Simulation summary

P substituting for Se (site 2 of 2) in Cd2SSe (space group R3m) (12.5% P) was studied in DFT-r2SCAN (remark: doubtful: the moment doesn't fit the electron count, so bands are partly filled on this k-mesh), where its net spin moment of the cell equals 0.786 μB and its largest spin moment on one atom equals 0.187 μB.